formula  symmetry  case  functional  remark  result
thermal ALD of Ru on Ru(10-11) from Ru(acac)3, then O3  -  doses: 10 Pa for 2 s then 100 Pa for 10 s, with 5 s purges, acac: acetylacetonate  a mean-field microkinetic model on r2SCAN+rVV10//rev-vdW-DF2 (worse than guessing on published processes)  this model missed its lab check; the precursor already loosens a ligand as it lands; the model has no sink for the precursor's carbon, so any that stays limits growth; saturation is unsure, as dense layers rebuild the surface; self-limited growth  net GPC (Ru, 200 °C) 0.82 atoms/nm²; net GPC (Ru, 300 °C) 1.8 atoms/nm²; net GPC (Ru, 400 °C) 2.3 atoms/nm²
polar o-ZrO$_2$ co-doped with cation-site Sc (6.25%) and anion-site H (3.12%)  -  stress-free, one quasi-random Zr30Sc2O62H2 cell, single domain, axis 1 the long one and 3 along the polarization as counted from fluorite  GGA-PBEsol  not checked against measurements  piezoelectric stress coefficient e$_{33}$ -1.39 C/m²; piezoelectric stress coefficient e$_{31}$ -1.42 C/m²; piezoelectric stress coefficient e$_{32}$ -1.69 C/m²; piezoelectric stress coefficient e$_{15}$ -0.24 C/m²; piezoelectric stress coefficient e$_{24}$ 0.68 C/m²
one Ta atom adsorbed on bare NiSi(010) (Pnma, b < a and b < c)  -  -  r2SCAN+rVV10  this method missed its lab check on barriers; the adatom is only metastable, as it can enter the surface; a lower site may have been missed; the adatom is metastable, as it's lower once it enters or rearranges the surface; it may sink or react before it hops; probably depends on the cell's size; the thin slab distorts; the surface is metastable, as it has a lower form  activation energy for adatom hopping along the easiest direction 0.705 eV; surface migration energy by the hopping mechanism, second easiest direction 2.363 eV
hydroxylated MgO(111), with 13.1 bridging OH per nm²  -  W atom (in F5W; bonded to 5 F, and to O of the surface) of reacted WF6 (split into F5OW (with O from the slab, with no bond to the surface) and F (on Mg)), coverage 1.09 per nm²  r2SCAN ΔSCF on r2SCAN+rVV10 geometries  not checked against measurements; other products may be lower; less sure for a transition metal in a compound  initial-state contribution to the W 4f7/2 core-level shift relative to W bonded to 6 F in gas-phase WF$_6$ -4.86 eV
Ti(CH3CH(CH3)O)4 adsorbed on Si-terminated C54-TiSi2(111) precovered with 3.3 N(CH3)2 per nm²  -  1.82 nm² cell  RPBE//rev-vdW-DF2  the same calculation in rev-vdW-DF2 missed its lab check on clean surfaces  adsorption energy E$_{ads}$ (negative = bound) 0.45 eV
amorphous In-Ga-Zn oxide (In:Ga:Zn = 1:2:1)  -  Ga atom (bonded to 5 O; 3.89 Å from the defect) at an O vacancy (charge +2; the missing O was bonded to 2 Ga and 1 Zn; nearest metals Ga at 1.9 Å, Zn at 2.3 Å, Ga at 2.6 Å, Zn at 3.2 Å and Zn at 3.2 Å)  LAK on r2SCAN geometries  such values missed their lab check; a learned potential made the glass  C_Q(⁷¹Ga) 11.7 MHz
gallium antimonide  -  silicon–vacancy complex (Si$_\text{Sb}$–v$_\text{Sb}$), charge 0, C1 symmetry, local vibrational mode: the 2nd highest of 3  r²SCAN  -  harm. freq. 360 1/cm; harmonic vibrational frequency (64-site supercell, single k-point) 365 1/cm; harmonic frequency with the defect's ²⁸Si replaced by ³⁰Si 351 1/cm
wurtzite BeO  P63mc  B on Be's site next to interstitial H, charge -2, atom: O with 3 Be at 1.57 to 1.67 Å and 1 B at 1.59 Å, 1.6 Å from the defect  PBEsol ΔSCF on r2SCAN geometries  such values missed their lab check  O 1s BE shift vs. pristine crystal -1.15 eV
orthorhombic dimolybdenum carbide  Pbcn, no. 60  osmium-for-molybdenum substitution, rich limits set by the pure elements or spontaneous vacancies, ignoring other compounds  RPBE on r2SCAN geometries  not checked against measurements  heat of solution of bulk osmium at the Mo-rich limit 1.15 eV; heat of solution of bulk osmium at the C-rich limit 0.88 eV
missing In atom near the Al$_2$O$_3$/InP(001) interface, In-terminated on the InP side  -  0.2 Å into the InP from interface 1, the upper cation-terminated (001) face of InP against Al2O3, at a site bonded to 3 O + 2 P  HISS  one site in one model; the defect moves or rebonds away from this site; includes a wider rearrangement of the stack; not converged with the cell's size; the same calculation in HSE06 missed its lab check  Fermi level position above the InP VBM where the stable charge state changes between +1 and -3 1.42 eV
first intermediate in the aqueous cleavage of the Sn-N bond of SnF3-NHSn(OH)3 (a cluster model of the oxidised surface of a nitride of Sn) by H2O2 (keeping its O-O bond)  -  3 further explicit waters, etchant at 1 mol/L, a path on which the metal first binds the new group; at this point: with the bond whole and a new group other than water on the metal  B3LYP-D4/C-PCM  -  internuclear distance of the scissile Sn–N bond to the leaving group 2.164 Å
otherwise H-covered diamond(001)-2×1  -  reaction H(g) + CH3* → CH4(g) (abstraction by a radical) at a surface C atom, a neighbouring C bears H, 1.01 nm² cell  HSE06-D3(BJ)//r2SCAN+rVV10  r2SCAN+rVV10 missed its lab check on barriers  activation barrier relative to the adsorbed state 1.32 eV; ΔE$_{TS}$ with reactants at infinite separation as reference 1.32 eV; ΔE‡_rev (adsorbed products) 2.17 eV; energetic span δE, max(E$_j$ − E$_i$) with state j after state i, desorption included 1.32 eV
bare GaAs(110) surface  -  Cl atom (bonded to Zr, and to Ga of the surface; one of 2 alike) of intact adsorbed ZrCl4, coverage 0.74 per nm²  PBEsol ΔSCF on r2SCAN+rVV10 geometries  not checked against measurements  chemical shift ΔE$_b$ of the chlorine 2p3/2 binding energy relative to chlorine bonded to zirconium in ZrCl$_4$ vapour -2.19 eV
reaction Hf(cyclo[CCHCHCHCH])(N(CH3)2)3* → Hf(N(CH3)2)3* + cyclo[CCHCHCHCH]* on Hf/N-terminated HfN(100)  -  -  harmonic transition-state theory on optB88-vdW//rev-vdW-DF2  the same calculation in rev-vdW-DF2 missed its lab check on barriers; no saddle was found on the path  log10 k$_b$ (s⁻¹ per site, unit coverages) at 300 °C 13.0
O monomer on Ir(100)  -  -  transition-state theory on r2SCAN+rVV10  this method missed its lab check on barriers  adatom hop rate per path along the easy diffusion direction at 25 °C 7e+07 s⁻¹; adatom hop rate per path along the easy diffusion direction at 100 °C 7.4e+08 s⁻¹; adatom hop rate per path along the easy diffusion direction at 250 °C 1.1e+10 s⁻¹; adatom hop rate per path along the easy diffusion direction at 400 °C 4.9e+10 s⁻¹
amorphous SnO2  -  reaction Sn-O + CH3OH → Sn-OCH3 + H-O of one molecule with one Sn-O bond, at one 1.92 Å bond picked for a low transition state, with the attacked Sn bonded to 6 O, and the leaving O to 2 Sn at an angle of 140° to the bond  rev-vdW-DF2 on r2SCAN+rVV10 geometries  barely checked against measurements; a learned potential made the glass; other bonds change too; probably about 0.2 eV too low, to judge by coupled cluster on molecules; the search is unsure in glasses with a metal; includes the molecule's move from another atom, where it may react more easily; the attacked bond doesn't fully break  energy barrier relative to the most stable pre-reaction complex at the bond 0.45 eV
amorphous In-Ga-O with In:Ga = 2:1  -  O atom (bonded to 4 In; to 3 In without the defect; 3.45 Å from the defect) at interstitial H (charge -1; as a hydroxyl; nearest metals Ga at 2.4 Å, In at 2.6 Å, Ga at 2.8 Å, In at 3.0 Å and In at 3.1 Å)  r²SCAN  such values missed their lab check; a learned potential made the glass; metals trap two of the electrons, and in HSE06 such forms are almost never as stable as charge +1  C_Q(¹⁷O) 2.58 MHz; quadrupolar asymmetry parameter η$_Q$ 0.65
Be-substituted polar orthorhombic HfO$_2$ with Be on 3.12% of cation sites and 1.56% of the O sites vacant to compensate it  -  (111) film at 0% biaxial strain, one quasi-random Hf31BeO63 cell, uniform polarization reversal with oxygen crossing the cation planes, through Pbcm  r2SCAN+rVV10  -  mean anion–cation relative displacement 0.723 Å; anion effective charge Z$_{eff}$ averaged over its displacement -2.04 e
the reaction SiH2I2* → SiH2I* + I* on Co/Si-terminated CoSi(100) precovered with 8.5 Cl per nm²  -  1.17 nm² cell  RPBE//rev-vdW-DF2  the surface itself rearranges; it may split as it lands; the saddle has no imaginary mode on a rigid slab; the layer rearranges into a higher form than its reference, and a lower one may exist; the barrier may be too low, as DFT didn't follow the whole path; the reactant is unbound in this method, so this means little  E$_{TS}$ − E$_{IS}$, with the adsorbed reactant as initial state 3.81 eV
thermal ALD of Mo on Mo(111) from MoO2I2, then B2H6  -  doses: 10 Pa for 2 s then 100 Pa for 10 s, with 5 s purges  a mean-field microkinetic model on r2SCAN+rVV10//rev-vdW-DF2 (worse than guessing on published processes)  this model missed its lab check; a real surface may go on oxidising; saturation is unsure, as dense layers rebuild the surface; no growth of Mo, with solid B2O3 favoured; that may be false, as this functional puts deposition too far uphill  net GPC (Mo, 100 °C) 0.00 atoms/nm²
monoclinic zirconia  P2$_1$/c, no. 14  fluorine-for-oxygen substitution, threefold O site, charge +1, no free-carrier scattering, 1e20 defects/cm³  HSE06 (partly with r2SCAN force constants) + T-matrix and Boltzmann transport  the same calculation in r2SCAN missed its lab check on dopants that give free carriers; the host's anharmonic force constants fit less well than usual  average phonon-defect scattering rate at 2 THz due to the mass difference only 0.0020 ns⁻¹; average phonon-defect scattering rate at 3 THz due to the mass difference only 0.017 ns⁻¹; average phonon-defect scattering rate at 4 THz due to the mass difference only 0.32 ns⁻¹
S diffusion along the Σ13 (320)[001] symmetric tilt grain boundary in fcc Cu  -  -  r²SCAN  this method missed its lab check; may depend on the cell's width  minimum activation energy over directions, referenced to bulk diffusion -0.63 eV; effective boundary activation energy with segregation, Q$_{gb}$ + E$_{seg}$, minus the bulk activation energy (lowest-Q direction) -1.51 eV
glassy Ga$_2$O$_3$  -  O atom (bonded to 3 Ga; 2.59 Å from the defect) at interstitial H (charge -1; as a hydroxyl; nearest metals Ga at 2.4 Å, Ga at 2.6 Å, Ga at 2.8 Å, Ga at 2.8 Å and Ga at 2.9 Å)  LAK on r2SCAN geometries  such values missed their lab check; a learned potential made the glass; metals trap two of the electrons  C_Q(¹⁷O) 5.31 MHz
tetragonal tantalum trialuminide  I4/mmm, no. 139  D022 structure, in compression along [110], other stresses relaxed  r²SCAN  past the first instability in r2SCAN  minimum Christoffel stiffness over all directions and polarizations (14% strain in compression) 21.7 GPa; minimum Christoffel stiffness over all directions and polarizations (16% strain in compression) 3.0 GPa; minimum Christoffel stiffness over all directions and polarizations (18% strain in compression) -18.0 GPa; minimum Christoffel stiffness over all directions and polarizations (20% strain in compression) -43.9 GPa; minimum Christoffel stiffness over all directions and polarizations (30% strain in compression) -259.2 GPa